r²SCAN run on RhAl (space group Pm-3m), Ta migration by the vacancy mechanism, on Rh's site, paired with a vacancy of Rh, rich limits set by the pure elements or spontaneous vacancies, ignoring other compounds (remark: this method missed its lab check; an upper bound; diffusion in real samples may be far faster) finished: activation energy of diffusion with equilibrium vacancies (Rh-rich) = 5.31 eV, activation energy of diffusion with equilibrium vacancies (Al-rich) = 3.53 eV
RPBE on r²SCAN geometries run on substitutional Sb on the Cu site in amorphous Cu50Zr50, average over sites (remark: not checked against measurements; a learned potential made the glass; only 2 sites gave a value; sites were chosen for an easy hop of the host's atom) finished: binding energy to a neighbouring Cu vacancy (positive if they attract) = 0.37 eV
r²SCAN+rVV10 run on β-Ga2O3(010) slab with a fluorinated surface holding 11.6 F per nm², ligand transfer F* + B(NMe2)3 → NMe2* + BF(NMe2)2, which hands NMe2 to a top Ga atom (originally bonded to 3 F and 2 O), surface area of 1.37 nm² per cell (remark: not checked against measurements; the surface is metastable, as it has a lower form) finished: adsorption energy before reaction (negative if bound) = -1.38 eV, reaction energy (from the separated reactants to the separated products) = -1.16 eV, reaction energy (from the separated reactants to the adsorbed products, before desorption) = -1.88 eV, desorption energy of the gaseous product = 0.72 eV
harmonic transition-state theory on r²SCAN+rVV10//rev-vdW-DF2 run on SiH(CH3)3(ads) → Si(CH3)3(ads) + H(ads) on Me-amd-precovered (2.5 nm⁻²) Ir(111), 1.61 nm² cell, Me-amd: N,N'-dimethylacetamidinate (remark: the same calculation in rev-vdW-DF2 missed its lab check on clean surfaces' barriers; the path may rise further; only an estimate, as no saddle converged; may be too fast, as any rise to the separated fragments isn't counted) finished: log10 of the forward rate constant in s⁻¹ (200 °C) = 11.7, log10 of the forward rate constant in s⁻¹ (300 °C) = 11.8, log10 of the forward rate constant in s⁻¹ (400 °C) = 11.9, log10 of the reaction probability per collision from the gas (300 °C, if the layer doesn't block it) = -0.1
LAK on r²SCAN geometries run on amorphous In-Ga oxide (In:Ga = 1:5), O atom (bonded to 1 In and 2 Ga; 3.19 Å from the defect) at an O vacancy (charge 0; the missing O was bonded to 3 Ga; nearest metals Ga at 1.5 Å, Ga at 1.7 Å, Ga at 1.9 Å, Ga at 3.6 Å and Ga at 3.6 Å) (remark: such values missed their lab check; a learned potential made the glass) finished: quadrupole coupling C_Q of ¹⁷O = 4.98 MHz
r²SCAN run on amorphous In-Ga-Zn-O (In:Ga:Zn = 1:4:1), O atom (bonded to 3 Ga; 2.72 Å from the defect) at interstitial H (charge -1; as H on metal; nearest metals Ga at 1.6 Å, Ga at 1.8 Å, Zn at 2.8 Å, Ga at 3.1 Å and In at 3.2 Å) (remark: such values missed their lab check; a learned potential made the glass; usually not the lowest form at this charge) finished: quadrupole coupling C_Q of ¹⁷O = 4.40 MHz, field-gradient asymmetry η = 0.42
r²SCAN+rVV10 run on 2×1-reconstructed Si(100) slab with both atoms of every dimer singly H-terminated, O atom (in C5H7NiO2; bonded to C and Ni; one of 2 alike) of the adsorbed product of the step Si-H* + Ni(acac)2 → Si-Ni(acac)* + Hacac, at a coverage of 0.85/nm² (remark: the product may have lower forms) finished: bond length O-C = 1.27 Å, bond length O-Ni = 1.90 Å, height above the adsorbate-free surface's top heavy atom = 1.6 Å
r²SCAN run on single W atom inserted into the a-Si:H network at 10 at.% H, in the 0 charge state, mean over the most stable site of each cell (remark: a learned potential made the glass) finished: net spin moment = 0.0 μB
PBEsol ΔSCF on HSE06 geometries run on Al2O3/GaN(0001), N atom (bonded to 4 Ga at 1.88 to 2.10 Å; 2.5 Å from the defect's centre; 3.6 Å into the GaN from the interface at the Ga face (0001) of GaN) at a Ga vacancy (charge -3; 6.1 Å into the GaN from the interface at the Ga face (0001) of GaN) in a stack (remark: atoms' shifts narrowly missed their lab check; one small model of the interface; the glass has partly ordered) finished: final-state (screening) part of the N 1s shift (relative to the same atom without the defect) = 0.10 eV
RPBE on r²SCAN geometries run on substitutional Pt on the Ru site in amorphous Ru72B28, average over sites (remark: not checked against measurements; a learned potential made the glass; some hops differ from the host atom's; sites were chosen for an easy hop of the host's atom) finished: binding energy to a neighbouring Ru vacancy (positive if they attract) = 0.31 eV
r²SCAN run on palladium silicide (space group P-62m, hexagonal), Mn_Pd defect, lowest-energy inequivalent site finished: Bader charge of Mn = 0.95 e, magnetic moment of Mn = 4.05 μB, relaxation volume = 1.6 Å³, shortest Mn-Si distance = 2.71 Å, shortest Mn-Pd distance = 2.75 Å
G0W0@ωB97X-D3(BJ)//ωB97X-D3(BJ) run on gaseous VO(OMe)2, name: dimethoxooxovanadium (remark: not checked against measurements) finished: binding energy of occupied level 1 (counted from the highest, with levels of like energy grouped) = 8.8 eV, binding energy of occupied level 2 (counted from the highest, with levels of like energy grouped) = 10.9 eV, binding energy of occupied level 3 (counted from the highest, with levels of like energy grouped) = 11.0 eV, binding energy of occupied level 4 (counted from the highest, with levels of like energy grouped) = 11.4 eV, binding energy of occupied level 5 (counted from the highest, with levels of like energy grouped) = 11.7 eV, binding energy of occupied level 6 (counted from the highest, with levels of like energy grouped) = 12.0 eV
one-shot HSE06 on r²SCAN+rVV10 orbitals and geometries run on unsupported 6-cation-layer slab model of the (100) surface of cubic fluorite CeO2 (Fm-3m), both in-plane lattice parameters strained by -2%, bare faces (remark: not checked against measurements; one-shot gaps come out too wide in this compound; the k-mesh can miss a band edge) finished: electron affinity (mean of both faces) = 3.66 eV, calculated band gap (counting any surface states) = 4.3 eV
GGA-PBEsol run on antimony at the coincidence-lattice interface between Mo(110) and bcc Ta(110), one solute per 0.63 nm² of interface, lattice-matched at 9:8 surface cells with a 19.5° twist, mismatch strain of 1.1% and 1.1% taken up by Ta (remark: the same calculation in r2SCAN missed its lab check; an idealized interface, with no sites tried inside the Ta; an atom of the conductor has entered the other material) finished: Rice-Wang change in the work of separation per solute atom (negative if embrittling) (solute on the Ta fracture surface) = -3.34 eV
r²SCAN run on amorphous In-Ga-Zn-O (In:Ga:Zn = 5:1:6), Zn atom (bonded to 5 O; 3.65 Å from the defect) at an O vacancy with one H 2.0 Å away (charge -1; as H on metal; the missing O was bonded to 1 In, 1 Ga and 1 Zn; the metals nearest to the vacant site are Zn at 1.6 Å, Ga at 1.7 Å, In at 2.3 Å, Zn at 3.4 Å and In at 3.4 Å) (remark: such values missed their lab check; a learned potential made the glass; it may ionize in a larger cell; metals trap two of the electrons, and in HSE06 such forms are almost never as stable as charge +1) finished: quadrupole coupling C_Q of ⁶⁷Zn = -14.6 MHz, field-gradient asymmetry η = 0.80
DLPNO-CCSD(T)/CBS//B3LYP-D4 plus ωB97M-V/SMD solvation with no outer waters run on the aqueous equilibrium [Ir(H2O)6]³⁺ + C3H4N2 ⇌ [Ir(C3H4N2)(H2O)5]³⁺ + H2O, ligand, in any protonation state: imidazole (remark: the same calculation in ωB97M-V/SMD missed its lab check; the method's mean absolute error on like measurements is 9.5 log units) finished: log10 of the binding constant at 25 °C = 16.0
TASK run on O interstitial near the amorphous Al2O3/amorphous SiO2 interface, 0.5 Å deep in a-Al2O3 from interface 2, 1 O + 1 Si bonded in charge state +1, 1 Al + 1 Si bonded in charge state -2 (remark: one site in one model; one charge is only metastable; the glass itself may hold the carrier; not converged with the cell's size; the same calculation in HSE06 missed its lab check) finished: transition level above valence band of amorphous Al2O3 (+1/0) = -0.33 eV
r²SCAN+rVV10 run on Si0.5Ge0.5(100) bearing OH at the Si end and H at the Ge end of each dimer, zigzagging along the dimer row, band of the antisymmetric N-C stretch of CH3 bonded to N (3 modes per cell) at the reacting site after the step O-H* + Hf(NMe2)4 → O-Hf(NMe2)3* + HNMe2, in-plane cell area of 1.2 nm² (remark: one random arrangement of the alloy; the product may have lower forms) finished: harmonic wavenumber of the band's lowest mode = 1181 cm-1, harmonic wavenumber of the band's highest mode = 1186 cm-1
ωB97X-D3(BJ) run on gaseous NbF4(OtBu)⁻, doublet, anion of: (tert-butoxo)tetrafluoroniobium finished: highest Hirshfeld spin population on one F atom = 0.06, Hirshfeld spin population on the tert-butoxo ligand = 0.06
HISS run on disilicon dinitride oxide (space group Cmc21, orthorhombic), Sb_Si defect, N↑ − N↓ equivalent to 1 μB at q = -2 and 0 μB at q = -3, higher-lying local minimum at q = -2 (remark: one charge is never the lowest (negative U); the same atoms are lower as another defect; such values missed their lab check) finished: relaxation energy (charge -2, from the geometry of charge -3) = 1.37 eV, Huang Rhys factor (charge -2, from the geometry of charge -3) = 34, effective phonon energy (charge -2, along the -2/-3 configuration coordinate) = 35 meV, relaxation energy (charge -3, from the geometry of charge -2) = 1.40 eV, Huang Rhys factor (charge -3, from the geometry of charge -2) = 40, effective phonon energy (charge -3, along the -2/-3 configuration coordinate) = 31 meV
r²SCAN run on amorphous indium gallium oxide with an atomic In:Ga ratio of 2:1, In atom (bonded to 7 O; to 6 O without the defect; 3.66 Å from the defect) at interstitial H (charge -1; as a hydroxyl; nearest metals Ga at 2.5 Å, In at 2.7 Å, In at 2.8 Å, In at 3.0 Å and In at 3.1 Å) (remark: not checked against measurements; a learned potential made the glass; it may ionize in a larger cell; metals trap two of the electrons, and in HSE06 such forms are almost never as stable as charge +1; includes a lasting rearrangement of the glass; without the cell's charged background, about 0.2 eV higher per unit of positive charge; with the core hole its sign may differ) finished: initial-state In 1s binding-energy shift (relative to its element's mean in the defect-free film) = -0.13 eV, initial-state In 1s binding-energy shift (relative to the same atom without the defect) = -0.02 eV
rev-vdW-DF2 run on Al(CH3)2 adsorbed on Al-terminated θ-CuAl2(001) precovered with 2.2 hfac per nm², 1.83 nm² cell, hfac: hexafluoroacetylacetonate (remark: this method missed its lab check on clean surfaces; the layer rearranges into a lower form than its reference; the layer has a lower arrangement that the search missed; the search may have missed a lower arrangement of the layer; the clean surface's cell may differ in width) finished: change in adsorption energy from the clean surface (positive if weaker) = -0.05 eV
r²SCAN on r²SCAN+rVV10 geometries run on hydroxyl-terminated alpha-Al2O3(1-102) with 4.1 terminal and 4.1 bridging OH groups per square nanometer, surface Al atom (bonded to 5 O, and to Cl of the adsorbate; 1.6 Å below the adsorbate-free surface's top heavy atom) beside reacted HCl (split into Cl (on Al) and H (on O)), at a coverage of 0.82/nm² (remark: other products may be lower) finished: Bader charge of Al (ground state) = 2.50 e, Bader charge of Al (with the core hole, counting its charge) = 2.88 e
ωB97M-V/C-PCM//B3LYP-D4 run on aqueous cleavage of the Ge-Ge bond of GeH(GeH3)(OH)-GeH3 (a cluster model of germanium) by F⁻ with NH4⁺, with 3 extra waters treated explicitly, 1 mol L⁻¹ preassembled etchant, direct pathway involving no adduct (remark: this method missed its lab check; ωB97M-V's barriers for Ge and SiGe are far above those from measured etch rates) finished: Gibbs energy barrier at 25 °C (largest rise from the reactants or any minimum reached first) = 127.3 kJ/mol, log10 of the Eyring rate per bond in s⁻¹ (25 °C, 1 mol/L of preassociated etchant) = -9.5
a collision-limit estimate on ωB97M-V//PBE0-D3(BJ) with Lindemann falloff run on gas-phase reaction CH2CCHCHCHCCH → CHCCHCHCHCCH + H (remark: not checked against measurements) finished: log10 of an upper bound on the rate constant in s⁻¹ (300 °C, in 100 Pa of N2) = -14.6
r²SCAN-D4//ωB97X-D3(BJ) run on the product complex of the gas-phase silylation SnCl2 + Si2Cl6 → Sn(SiCl3)Cl + SiCl4, singlet (remark: not checked against measurements) finished: enthalpy at 298 K relative to the separated reactants = 14.2 kJ/mol
binary-encounter-Bethe (BEB) theory on G0W0 levels//ωB97X-D3(BJ) run on gaseous PdF4, name: palladium tetrafluoride (remark: not checked against measurements) finished: total electron-impact ionization cross section at 200 eV = 8.78 Å², total electron-impact ionization cross section at 500 eV = 5.87 Å², total electron-impact ionization cross section at 1000 eV = 3.76 Å²
r²SCAN run on titanium aluminide (space group P4/mmm, tetragonal), L1₀, uniaxial strain perpendicular to (001), in-plane lattice clamped (remark: run without spin, though a magnetic state lies lower at the highest stress; past the first instability in r2SCAN) finished: volume change (at 42% tensile strain) = 42.0 %
PBEsol at r²SCAN's lattice run on rhombohedral lanthanum aluminate (space group R-3c, rhombohedral), H_i-Mg_Al, C1-symmetric defect with net charge 0 (remark: may depend on the cell's size and k-points) finished: bond length H-O (at the defect) = 1.014 Å, distance H···O (to the nearest acceptor that the defect's H faces) = 1.635 Å, bond length Mg-H (at the defect) = 1.892 Å
DD-PBE0 run on O-vacancy defect in an a-In-Ge-O film composition of In:Ge = 5:1 (atomic) (remark: a learned potential made the glass; not checked against measurements) finished: standard deviation over sites of the lowest single-hop barrier (charge +2, the vacancy moves) = 0.32 eV
r²SCAN+rVV10 run on hydroxylated α-cristobalite SiO2(101) (single silanols, 4.9 OH/nm²), band of the Si-O stretch of OH bonded to Si (the higher in wavenumber of 2 such; one mode per cell) at the reacting site after the step O-SiMe3* + SiH(NMe2)3 → O-SiH(NMe2)2* + SiMe3(NMe2) (earlier: SiMe3(NMe2) binds at O-H and loses NMe2 as HNMe2), in-plane cell area of 1.6 nm² (remark: not checked against measurements; the product may have lower forms) finished: infrared intensity (per cell, field normal to the surface) = 130 km/mol
rev-vdW-DF2 on r²SCAN+rVV10 geometries run on As2Se3 with an amorphous structure, reaction As-Se + HF → As-F + H-Se of one molecule with one As-Se bond, one site picked for a low-lying product, d(As–Se) = 2.43 Å, ∠As–Se–As = 88°, attacked As bound to 3 Se, leaving Se to 2 As (remark: the same calculation in r2SCAN+rVV10 missed its lab check on reaction energies; a learned potential made the glass) finished: reaction energy (from the free gas and the empty glass, negative if favourable) = 0.03 eV